Computed values

With SCAN, we obtain for GaB3N2As2 (R3m) a density of states N(E) averaged over approximately EF ± 0.2 eV of 0.015 states/eV per atom.
With DFT (PBEsol), we obtain for indium (Pm-3m) a density of states N(E) averaged over approximately EF ± 0.2 eV of 0.534 states/eV per atom, a ⟨vF⟩ of 13.46 10⁵ m/s, a C11 of 91.23 GPa, a C12 of 13.23 GPa and a C44 of -6.29 GPa.
Calculations on SnTaS3Se (P3m1) with DFT (PBE) yield a density of states N(E) averaged over approximately EF ± 0.2 eV of 0.348 states/eV per atom.
With r2SCAN+rVV10, we obtain for InBP2 (P-3m1) (on the lattice of ScBP2) a density of states N(E) averaged over approximately EF ± 0.2 eV of 0.332 states/eV per atom.
With DFT (r2SCAN), we obtain for PtTaSi4 (Amm2) a density of states N(E) averaged over approximately EF ± 0.2 eV of 0.411 states/eV per atom.
With LAK, we obtain for L10 GaMn (P4/mmm) (biaxially strained by +1% in the (001) plane) a density of states N(E) averaged over approximately EF ± 0.2 eV of 0.602 states/eV per atom, a ⟨vF⟩ of 4.915 10⁵ m/s, a spin polarization ratio near the Fermi energy of -11.39 % and a largest single-site spin moment (m_max) of 3.158 μ_B.
Calculations on TaSi4C5 (P3m1) with DFT (PBEsol) yield a density of states N(E) averaged over approximately EF ± 0.2 eV of 0.230 states/eV per atom.
With DFT-LDA, we obtain for ZnPt6Li (P4/mmm) a density of states N(E) averaged over approximately EF ± 0.2 eV of 0.689 states/eV per atom.